{"compound": "Rb4Zn2PbSn", "space_group": "Amm2", "system": "neutral point defect Sn_Pb, 32-atom cell, from the pure elements", "method": "r2SCAN", "energy of formation [eV]": -0.12}
{"compound": "Sr6SeTe5", "space_group": "C2/m", "system": "point defect I_Te (site 1 of 3), 1 in 15", "method": "HSE06", "remark": "doubtful: it includes the strain energy of another functional's geometry", "substitutional energy [eV]": 1.09}
{"compound": "CoNi4", "space_group": "C2/m", "method": "r2SCAN-L", "magnetization M [μB per atom]": 0.85}
{"compound": "Cs3AuO (cesium auride oxide)", "space_group": "P6_3/mmc", "system": "neutral point defect V_O, 30-atom cell, from the pure elements", "method": "r2SCAN", "energy of formation [eV]": 3.82}
{"compound": "Ti6In2O(111)", "space_group": "Fm-3m", "system": "9.5 Å film", "method": "SevenNet-l3i5 (machine-learned potential)", "specific surface energy [J m⁻²]": 1.37}
{"compound": "NbMoCr4", "space_group": "F-43m", "method": "r2SCAN", "mean atomic volume [Å^3/atom]": 13.3}
{"compound": "Sc6Sb5Te", "space_group": "C2/m", "method": "vdW-DF3-opt1", "near-Fermi-level density of states (DOS, window half-width ≈ 0.4 eV) [states/eV per atom]": 0.304}
{"compound": "RbZnP(11-20)", "space_group": "P6_3/mmc", "system": "8.1 Å film", "method": "r2SCAN", "E_vac − E_VBM [eV]": 3.58}
{"compound": "Sr3VSi2O8", "space_group": "P-3m1", "system": "point defect P_Si, 1 in 6", "method": "r2SCAN+D3(BJ)-ATM", "maximum local spin moment [Bohr magnetons]": 2.484}
{"compound": "NaBaGaF6", "space_group": "P312", "system": "point defect Pb_Na, 1 in 6", "method": "HSEsol", "theoretical largest energy gap near the Fermi level [eV]": 4.857, "theoretical highest occupied to lowest unoccupied eigenvalue gap [eV]": 1.680, "net spin magnetisation per cell [Bohr magnetons]": 1, "maximum local spin moment [Bohr magnetons]": 0.205}
{"compound": "KCdBiCl6(11-20)", "space_group": "P312", "system": "10.4 Å film", "method": "r2SCAN", "specific surface energy [J m⁻²]": 0.23}
{"compound": "BaAuIn3(100)", "space_group": "I4mm", "system": "7.1 Å film", "method": "r2SCAN", "average nearest-neighbor distance [angstrom]": 2.945, "slab thickness between the outermost nuclei [angstrom]": 5.136, "smallest interatomic separation [angstrom]": 2.742}